With r²SCAN, we obtain for NaMn2Cr3S8 (R3m) a formation energy per atom of -1.03 eV/atom.